VGaF3 in Pm-3m, +2% biaxial strain in the (001) plane
functional: r²SCAN
largest spin moment on one atom: 2.371 μB
energy relative to the unstrained cell: 6.254 meV/atom
mean in-plane stress, positive in tension: 3.433 GPa

FePO in P21/c
functional: HSE
largest spin moment on one atom: 1.169 μB

SrMnCl4 in P2/m, spins parallel
functional: LDA
largest spin moment on one atom: 4.442 μB

Cs2NaVClF5 in I4mm
functional: r²SCAN
largest spin moment on one atom: 1.855 μB

Gd2CN2O2 in P-3m1, -1.6% biaxial strain in the (0001) plane
functional: vdW-DF2
largest spin moment on one atom: 6.752 μB

MgNiSn2O6 in R3, spins ferromagnetic
functional: MS2
largest spin moment on one atom: 1.699 μB

VCdBr4 in C2/m, spins parallel
functional: PBEsol+U
largest spin moment on one atom: 2.608 μB

Ag2CoSiTe4 in I-4
functional: HSE
remark: not the ground state
largest spin moment on one atom: 2.516 μB